{"compound": "orthorhombic Hf0.5Zr0.5O2 capacitor with TiN(111) electrodes", "system": "Ti atom (bonded to 5 N at 2.05 to 2.16 Å and 1 O at 2.18 Å; bonded to the added O; 2.4 Å into the electrode from the electrode's outer plane that the polarization points towards) at O on N's site (1.2 Å into the electrode from the electrode's outer plane that the polarization points towards) in a stack", "method": "PBEsol ΔSCF on r²SCAN geometries", "remark": "atoms' shifts narrowly missed their lab check; one small model of the interface; the stack's own moments are left out", "core-level Ti 2p3/2 binding energy (from the Fermi level, calibrated to one measured line) [eV]": 455.68, "core-level Ti 2p binding-energy shift (relative to the mean line inside the electrode without the defect) [eV]": 0.12, "initial-state part of the Ti 2p shift (relative to the mean line inside the electrode without the defect) [eV]": 0.14, "final-state (screening) part of the Ti 2p shift (relative to the mean line inside the electrode without the defect) [eV]": -0.02}
{"compound": "clean (100) surface of TiN", "system": "surface Ti atom (bonded to 5 N, and to Cl of the adsorbate; level with the adsorbate-free surface's top heavy atom; one of 5 alike) beside the adsorbed product of the step WCl5 → WCl4* + Cl*, adsorption density 0.86 nm⁻²", "method": "r²SCAN ΔSCF on r²SCAN+rVV10 geometries", "remark": "its lab check passed, but had no case like this; may be in another magnetic state; its calibration, in a metal, may not carry over; the product may have lower forms", "core-level Ti 2p3/2 binding energy (from the Fermi level, calibrated to one measured line) [eV]": 454.85}
{"compound": "metal-insulator-metal stack (amorphous SiO2, TiN(001) electrodes, O excess of 1.7 atoms/nm²)", "system": "Ti atom (bonded to 1 O at 1.92 Å and 4 N at 1.99 to 2.33 Å; 2.3 Å from the defect's centre; 0.3 Å outside the electrode's outer plane) at an N vacancy (in the electrode's outer plane) in a stack", "method": "PBEsol ΔSCF on r²SCAN geometries", "remark": "atoms' shifts narrowly missed their lab check; one small model of the interface", "core-level Ti 2p3/2 binding energy (from the Fermi level, calibrated to one measured line) [eV]": 456.03, "core-level Ti 2p binding-energy shift (relative to the mean line inside the electrode without the defect) [eV]": 0.48, "initial-state part of the Ti 2p shift (relative to the mean line inside the electrode without the defect) [eV]": 0.52, "final-state (screening) part of the Ti 2p shift (relative to the mean line inside the electrode without the defect) [eV]": -0.04}
{"compound": "bare Ti(0001) surface", "system": "surface Ti atom (bonded to H and 9 Ti; 0.1 Å below the adsorbate-free surface's top heavy atom) beside reacted HCOOH (split into CHO2 (on Ti) and H (on Ti)), adsorption density 0.84 nm⁻²", "method": "PBEsol ΔSCF on r²SCAN+rVV10 geometries", "remark": "its lab check passed, but had no case like this; other products may be lower", "core-level Ti 2p3/2 binding energy (from the Fermi level, calibrated to one measured line) [eV]": 453.56, "core-level Ti 2p3/2 binding-energy shift (relative to the substrate's own line) [eV]": -0.18}